First-principles data

Compound & Symmetry & System & Functional & Remark & Equilibrium activation energy of diffusion by Sc vacancies, from its most stable site (Sc-rich) [eV] & Equilibrium activation energy of diffusion by Al vacancies, from its most stable site (Sc-rich) [eV] & Equilibrium activation energy of diffusion by Sc vacancies, from its most stable site (Al-rich) [eV] & Equilibrium activation energy of diffusion by Al vacancies, from its most stable site (Al-rich) [eV] \\
\hline
cubic ScAl & Pm-3m, no. 221 & solute Cd atoms, rich limits from the elemental reference phases or the onset of spontaneous vacancy formation, neglecting secondary compound phases & PBEsol on r²SCAN geometries & the same calculation in r2SCAN missed its lab check; this route is in doubt & 4.56 & 3.19 & 1.83 & 4.19 \\